DFT results

[r2SCAN+rVV10] tetragonal P4mm KNbO3(001) ferroelectric capacitor with V(001) electrodes under short-circuit boundary conditions, 17 cation planes thick, ending in NbO2, bcc V strained to fit the film, abrupt single-domain model, at the interface that the polarization points away from (remark: not checked against measurements; the electrode is strained by up to 5.8%): distance along the interface normal from the film's last cations to the 1st electrode layer = 2.09 Å, buckling of the first electrode layer = 0.01 Å, net charge of the nearer electrode half by Bader partitioning, normalised to interface area = 3.57 e/nm², average net Bader charge of the outermost O in the film = -1.27 e, maximum O–cation rumpling at the film's termination (positive for O outward) = 0.12 Å
[r2SCAN+rVV10] short-circuited metal-ferroelectric-metal stack of orthorhombic Pca2_1 Hf0.5Zr0.5O2(001) with NiO2-terminated LaNiO3(001) on both sides, 8 cation planes thick, ordered alloy, cubic perovskite LaNiO3 strained to fit the film, abrupt single-domain model, polarization counted from cubic fluorite, at the interface that the polarization points away from (remark: not checked against measurements; the electrode is strained by up to 6.2%; an electrode reconstructed): distance along the interface normal from the film's last cations to the 1st electrode layer = 2.56 Å, buckling of the first electrode layer = 1.03 Å, net charge of the nearer electrode half by Bader partitioning, normalised to interface area = -1.16 e/nm², average net Bader charge of the outermost O in the film = -1.04 e, maximum O–cation rumpling at the film's termination (positive for O outward) = 0.92 Å
[r2SCAN+rVV10] MFM capacitor at V = 0 (film: Pca21 ZrO2 (001), both electrodes: Al (111)), 8 cation planes thick, fcc Al strained to fit the film, abrupt single-domain model, polarization counted from cubic fluorite, at the interface that the polarization points toward (remark: not checked against measurements; the electrode is strained by up to 6.5%): distance along the interface normal from the film's last cations to the 1st electrode layer = 2.43 Å, buckling of the first electrode layer = 0.25 Å, net charge of the nearer electrode half by Bader partitioning, normalised to interface area = 1.52 e/nm², average net Bader charge of the outermost O in the film = -1.48 e, maximum O–cation rumpling at the film's termination (positive for O outward) = 0.46 Å
[r2SCAN+rVV10] (001)-oriented ferroelectric PbTiO3 film (P4mm) sandwiched between short-circuited rhodium-terminated RhAl(001) electrodes, 16 cation planes thick, ending in TiO2 below and PbO above, CsCl-type RhAl strained to fit the film, abrupt single-domain model, polarized away from the top interface, at the interface that the polarization points toward (remark: not checked against measurements; the electrode is strained by up to 7.8%): distance along the interface normal from the film's last cations to the 1st electrode layer = 1.92 Å, buckling of the first electrode layer = 0.01 Å, net charge of the nearer electrode half by Bader partitioning, normalised to interface area = -0.54 e/nm², average net Bader charge of the outermost O in the film = -1.20 e, maximum O–cation rumpling at the film's termination (positive for O outward) = -0.23 Å
[r2SCAN+rVV10] a shorted capacitor of wurtzite AlN (0001) between B-ended TiB2(0001) electrodes, 8 cation planes thick, AlB2-type TiB2 strained to fit the film, abrupt single-domain model, at the interface that the polarization points toward (remark: not checked against measurements): distance along the interface normal from the film's last cations to the 1st electrode layer = 2.22 Å, buckling of the first electrode layer = 0.01 Å, net charge of the nearer electrode half by Bader partitioning, normalised to interface area = -6.55 e/nm², average net Bader charge of the outermost N in the film = -2.39 e, maximum N–cation rumpling at the film's termination (positive for N outward) = -0.62 Å
[r2SCAN+rVV10] shorted FeCAP made of (001)-oriented Pca21 HfO2 and (0001)-oriented, boron-terminated TiB2 electrodes, 8 cation planes thick, AlB2-type TiB2 strained to fit the film, abrupt single-domain model, polarization counted from cubic fluorite, at the interface that the polarization points away from (remark: not checked against measurements): distance along the interface normal from the film's last cations to the 1st electrode layer = 2.62 Å, buckling of the first electrode layer = 0.41 Å, net charge of the nearer electrode half by Bader partitioning, normalised to interface area = 4.19 e/nm², average net Bader charge of the outermost O in the film = -1.47 e, maximum O–cation rumpling at the film's termination (positive for O outward) = 1.39 Å
[r2SCAN+rVV10] a shorted capacitor of polar (Pca21) Hf0.5Zr0.5O2 (001) between CoSi2(110) electrodes, 8 cation planes thick, ordered alloy, fluorite-type CoSi2 strained to fit the film, abrupt single-domain model, polarization counted from cubic fluorite, at the interface that the polarization points away from (remark: not checked against measurements): distance along the interface normal from the film's last cations to the 1st electrode layer = 2.67 Å, buckling of the first electrode layer = 0.33 Å, net charge of the nearer electrode half by Bader partitioning, normalised to interface area = 4.84 e/nm², average net Bader charge of the outermost O in the film = -1.49 e, maximum O–cation rumpling at the film's termination (positive for O outward) = 1.69 Å
[r2SCAN+rVV10] MFM capacitor at V = 0 (film: Pca21 Hf0.5Zr0.5O2 (001), both electrodes: Mo (110)), 8 cation planes thick, ordered alloy, bcc Mo strained to fit the film, abrupt single-domain model, polarization counted from cubic fluorite, with La in place of all the outermost cations and 1/2 O removed for each outermost cation at its top interface, polarized toward the top interface, at the interface that the polarization points toward (remark: not checked against measurements; the film reconstructed here): distance along the interface normal from the film's last cations to the 1st electrode layer = 2.88 Å, buckling of the first electrode layer = 0.31 Å, net charge of the nearer electrode half by Bader partitioning, normalised to interface area = -1.02 e/nm², average net Bader charge of the outermost O in the film = -1.29 e, maximum O–cation rumpling at the film's termination (positive for O outward) = 1.30 Å
[r2SCAN+rVV10] a shorted capacitor of polar (Pca21) HfO2 (001) between Hf(0001) electrodes, 8 cation planes thick, hcp Hf strained to fit the film, abrupt single-domain model, polarization counted from cubic fluorite, at the interface that the polarization points away from (remark: not checked against measurements; the electrode is strained by up to 5.6%): distance along the interface normal from the film's last cations to the 1st electrode layer = 2.90 Å, buckling of the first electrode layer = 0.29 Å, net charge of the nearer electrode half by Bader partitioning, normalised to interface area = 5.83 e/nm², average net Bader charge of the outermost O in the film = -1.38 e, maximum O–cation rumpling at the film's termination (positive for O outward) = 1.67 Å
[r2SCAN+rVV10] (001)-oriented ferroelectric KNbO3 film (P4mm) sandwiched between short-circuited ruthenium-terminated RuAl(001) electrodes, 17 cation planes thick, ending in KO, CsCl-type RuAl strained to fit the film, abrupt single-domain model, at the interface that the polarization points away from (remark: not checked against measurements; the electrode is strained by up to 5.8%): distance along the interface normal from the film's last cations to the 1st electrode layer = 2.47 Å, buckling of the first electrode layer = 0.44 Å, net charge of the nearer electrode half by Bader partitioning, normalised to interface area = 1.89 e/nm², average net Bader charge of the outermost O in the film = -1.10 e, maximum O–cation rumpling at the film's termination (positive for O outward) = 0.35 Å
[r2SCAN+rVV10] shorted FeCAP made of (001)-oriented Pca21 Hf0.5Zr0.5O2 and (111)-oriented, titanium-terminated TiN electrodes, 8 cation planes thick, ordered alloy, rock-salt TiN strained to fit the film, abrupt single-domain model, polarization counted from cubic fluorite, with 1/2 N added for each outermost cation at its top interface, polarized toward the top interface, at the interface that the polarization points away from (remark: not checked against measurements): distance along the interface normal from the film's last cations to the 1st electrode layer = 2.77 Å, buckling of the first electrode layer = 0.16 Å, net charge of the nearer electrode half by Bader partitioning, normalised to interface area = 6.07 e/nm², average net Bader charge of the outermost O in the film = -1.40 e, maximum O–cation rumpling at the film's termination (positive for O outward) = 1.65 Å
[r2SCAN+rVV10] tetragonal P4mm BaTiO3(001) ferroelectric capacitor with Pd(001) electrodes under short-circuit boundary conditions, 16 cation planes thick, ending in TiO2 below and BaO above, fcc Pd strained to fit the film, abrupt single-domain model, polarized toward the top interface, at the interface that the polarization points toward (remark: not checked against measurements): distance along the interface normal from the film's last cations to the 1st electrode layer = 2.91 Å, buckling of the first electrode layer = 0.14 Å, net charge of the nearer electrode half by Bader partitioning, normalised to interface area = -1.44 e/nm², average net Bader charge of the outermost O in the film = -1.23 e, maximum O–cation rumpling at the film's termination (positive for O outward) = -0.15 Å
[r2SCAN+rVV10] shorted parallel-plate capacitor made of (0001)-oriented WZ Al0.67Sc0.33N and (111)-oriented, silicon-terminated NiSi2 electrodes, 8 cation planes thick, ordered alloy with zigzag chains of the rarer cation, fluorite-type NiSi2 strained to fit the film, abrupt single-domain model, at the interface that the polarization points toward (remark: not checked against measurements): distance along the interface normal from the film's last cations to the 1st electrode layer = 2.40 Å, buckling of the first electrode layer = 0.17 Å, net charge of the nearer electrode half by Bader partitioning, normalised to interface area = -3.98 e/nm², average net Bader charge of the outermost N in the film = -2.22 e, maximum N–cation rumpling at the film's termination (positive for N outward) = -0.50 Å
[r2SCAN+rVV10] polar orthorhombic Hf0.5Zr0.5O2(001) thin film (space group Pca2_1) with silicon-terminated WSi2(001) top and bottom electrodes shorted together, 8 cation planes thick, ordered alloy, tetragonal WSi2 strained to fit the film, abrupt single-domain model, polarization counted from cubic fluorite, at the interface that the polarization points away from (remark: not checked against measurements): distance along the interface normal from the film's last cations to the 1st electrode layer = 2.71 Å, buckling of the first electrode layer = 0.29 Å, net charge of the nearer electrode half by Bader partitioning, normalised to interface area = 4.65 e/nm², average net Bader charge of the outermost O in the film = -1.50 e, maximum O–cation rumpling at the film's termination (positive for O outward) = 1.84 Å
[r2SCAN+rVV10] shorted parallel-plate capacitor made of (0001)-oriented WZ Al0.67Sc0.33N and (111)-oriented, titanium-terminated TiN electrodes, 8 cation planes thick, ordered alloy with zigzag chains of the rarer cation, rock-salt TiN strained to fit the film, abrupt single-domain model, with 1/3 N removed for each outermost cation at its top interface, polarized toward the top interface, at the interface that the polarization points toward (remark: not checked against measurements; the electrode is strained by up to 5.6%): distance along the interface normal from the film's last cations to the 1st electrode layer = 2.52 Å, buckling of the first electrode layer = 0.20 Å, net charge of the nearer electrode half by Bader partitioning, normalised to interface area = 0.70 e/nm², average net Bader charge of the outermost N in the film = -2.31 e, maximum N–cation rumpling at the film's termination (positive for N outward) = -0.73 Å
[r2SCAN+rVV10] short-circuited Al(111)/wurtzite Al0.67Sc0.33N(0001)/Al(111) capacitor, 8 cation planes thick, ordered alloy with zigzag chains of the rarer cation, fcc Al strained to fit the film, abrupt single-domain model, with 2/3 N added for each outermost cation at its top interface, polarized away from the top interface, at the interface that the polarization points toward (remark: not checked against measurements; an electrode reconstructed): distance along the interface normal from the film's last cations to the 1st electrode layer = 2.69 Å, buckling of the first electrode layer = 0.05 Å, net charge of the nearer electrode half by Bader partitioning, normalised to interface area = -2.61 e/nm², average net Bader charge of the outermost N in the film = -2.24 e, maximum N–cation rumpling at the film's termination (positive for N outward) = -0.51 Å